Calculated properties

Compound & Symmetry & System & Functional & Result \\
\hline
orthorhombic ordered W$_{0.5}$Mo$_{0.5}$O$_{3}$ & Cmm2, #35 & - & DFT-r2SCAN & calculated widest DOS gap near the Fermi level E$_{F}$ 1.332 eV; calculated occupied-unoccupied gap 1.332 eV \\
trigonal ordered Hf$_{0.5}$Zr$_{0.5}$S$_{1.5}$Se$_{0.5}$ & P3m1, #156 & neutral sulfur vacancy (site 2 of 3), 24 atoms per supercell & DFT-PBE & total spin moment m$_{s}$ of the cell 0.000 μB; maximum local spin moment 0.000 μB \\
YNi2Si2 & I4/mmm & - & DFT (LDA) & calculated E$_{gap}$ 0.00 eV \\
rhombohedral AlMnBi$_{2}$O$_{6}$ & R3, #146 & - & PET-OMat-S (machine-learned potential) & mean atomic volume 12.1 Å^3/atom \\
trigonal Sn$_{3}$Si$_{3}$CGe$_{5}$ & P3m1, #156 & phosphorus incorporated on the germanium sublattice (site 3 of 5), substitution level 1/15 & PET-OMat-S (machine-learned potential) & substitutional energy 0.41 eV \\
monoclinic ordered In$_{0.4}$Ga$_{0.4}$Al$_{0.2}$P & Cm, #8 & tin incorporated on the indium sublattice (site 1 of 2), substitution level 1/6 & r2SCAN+D3(BJ) & calculated widest DOS gap near the Fermi level E$_{F}$ 1.554 eV; calculated occupied-unoccupied gap 0.000 eV \\
LiAg3 & P63/mmc & neutral Li interstitial, under +3% of biaxial strain in the (0001) plane, 24-atom cell & DFT-PBEsol & greatest distance moved by any host atom 0.983 angstrom \\
PtCs$_{2}$Br$_{6}$ & - & thin film exposing the (110) face, ~8 Å thick, indexed on the ordered crystal's axes, outermost Br replaced by F & DFT-PBE & avg. NN distance r$_{NN}$ 2.521 angstrom; thickness between the outermost atoms 5.620 angstrom; separation between a replacement atom and the closest atom in the rest of the thin film 2.036 angstrom \\